First-principles data

According to r2SCAN+rVV10, AgV4Te8 [F-43m] has a nearest neighbours (V–Te) of 2.67 Å and a nearest neighbours (Ag–Te) of 2.68 Å.

According to r²SCAN, Ti3CBi [Cmcm] has a nearest neighbours (Ti–C) of 2.13 Å and a nearest neighbours (Ti–Bi) of 2.93 Å.

At the r²SCAN level, NaLiSnF6 [P-31c] shows a nearest neighbours (Sn–F) of 1.98 Å, a nearest neighbours (Li–F) of 2.03 Å and a nearest neighbours (Na–F) of 2.32 Å.

According to r²SCAN, BaMnAgP [P4/nmm] has a nearest neighbours (Mn–P) of 2.44 Å, a nearest neighbours (Ag–Ag) of 2.83 Å and a nearest neighbours (Ba–P) of 3.31 Å.

At the r²SCAN level, Li2YbSnO4 [Imm2] shows a nearest neighbours (Li–O) of 2.02 Å, a nearest neighbours (Sn–O) of 2.03 Å and a nearest neighbours (Yb–O) of 2.23 Å.

According to r2SCAN+rVV10, Cs3Ac2US6 [C2/m] has a nearest neighbours (U–S) of 2.87 Å, a nearest neighbours (Ac–S) of 3.00 Å and a nearest neighbours (Cs–S) of 3.51 Å.

At the r²SCAN level, Y3NiGa3Sn2 [P-62m] shows a nearest neighbours (Ni–Ga) of 2.65 Å, a nearest neighbours (Y–Ni) of 2.73 Å and a nearest neighbours (Ga–Sn) of 2.94 Å.

At the r²SCAN level, La12InGa5 [Immm] shows a nearest neighbours (Ga–Ga) of 2.59 Å, a nearest neighbours (La–Ga) of 3.07 Å and a nearest neighbours (La–In) of 3.56 Å.

At the r²SCAN level, SrCa2PuO6 [R3] shows a nearest neighbours (Pu–O) of 2.06 Å, a nearest neighbours (Ca–O) of 2.29 Å and a nearest neighbours (Sr–O) of 2.42 Å.

At the r2SCAN+rVV10 level, (H5O2)2(SeO4) [P-421c] shows a nearest neighbours (H–O) of 0.99 Å and a nearest neighbours (Se–O) of 1.65 Å.

At the r²SCAN level, Zn5Al [Cmmm] shows a nearest neighbours (Zn–Zn) of 2.74 Å and a nearest neighbours (Zn–Al) of 2.75 Å.

At the r²SCAN level, UIr2Si2 [P4/nmm] shows a nearest neighbours (Ir–Si) of 2.36 Å and a nearest neighbours (U–Ir) of 3.14 Å.

According to r²SCAN, Rh2AuSn4 [R-3m] has a nearest neighbours (Rh–Sn) of 2.67 Å and a nearest neighbours (Rh–Au) of 2.76 Å.

At the r2SCAN+U level, LiMnAlO4 [Imma] shows a nearest neighbours (Al–O) of 1.90 Å, a nearest neighbours (Li–O) of 1.90 Å and a nearest neighbours (Mn–O) of 1.90 Å.

According to r²SCAN, Zr2Nb3Ru [P63/mmc] has a nearest neighbours (Nb–Ru) of 2.68 Å and a nearest neighbours (Zr–Nb) of 3.09 Å.

At the r²SCAN level, Ba2Ag2F7 [C2/m] shows a nearest neighbours (Ag–F) of 2.20 Å and a nearest neighbours (Ba–F) of 2.52 Å.